rhombohedral HfTa₂Nb₂W₁₂Os₂(112̄0) surface (space group R3̄m) by r²SCAN -> work function φ 4.73 eV
hexagonal LaMgCu(101̄0) surface (space group P6̄2m) by r²SCAN -> work function φ 2.82 eV
Ba9As2Se6 (space group Cmcm), (130) surface by r²SCAN -> surface energy per unit area 0.39 J/m^2
orthorhombic SnGeF₄ (space group Cmce) by r²SCAN+rVV10 -> net spin moment 0.00 μB per atom